Calculated properties

With B3LYP-D4/C-PCM, we obtain for the first intermediate in the aqueous cleavage of the Si-Si bond of Si(OH)3-Si(GeH3)3 (a cluster model of SiGe) by HF2⁻ (3 further explicit waters, etchant at 1 mol/L, associative path; at this point: adduct) a Si–Si distance to the leaving group of 2.357 angstrom, a new Si–F bond length of 1.769 angstrom and a ∠(new bond, bond to LG) of 88 deg.
With B3LYP-D4/C-PCM, we obtain for the first transition state in the aqueous oxidation of the Si-Si bond of SiH-Si at a corner of a ten-atom cage cut from silicon and capped with H, as on a (111) face (a cluster model of silicon) by H2O2 with F⁻ (3 further explicit waters, etchant at 1 mol/L, its parts already together, multistep oxidation; at this point: Si-O forms and 2 H transfers) a Si–Si distance to the leaving group of 2.351 angstrom and a magnitude of the unstable-mode frequency of 241 cm^-1.
Calculations on the first transition state in the aqueous cleavage of the Si-Si bond of Si(OH)3-Si(SiH3)2GeH3 (a cluster model of SiGe) by OH⁻ (3 further explicit waters, etchant at 1 mol/L, associative path; at this point: Si-O forms and H transfer) with B3LYP-D4/C-PCM yield a Si–Si distance to the leaving group of 2.342 angstrom, a magnitude of the unstable-mode frequency of 189 cm^-1, a Si-O distance (forming bond) of 2.357 angstrom and a forming bond–leaving group bond angle of 83 deg.
Calculations on the second transition state in the aqueous cleavage of the Si-Si bond of SiF3-SiH2PH2 (a cluster model of phosphorus-doped silicon) by water (3 further explicit waters, in pure water, associative path; at this point: Si-Si breaks and H transfer) with B3LYP-D4/C-PCM yield a Si–Si distance to the leaving group of 3.299 angstrom and a magnitude of the unstable-mode frequency of 162 cm^-1.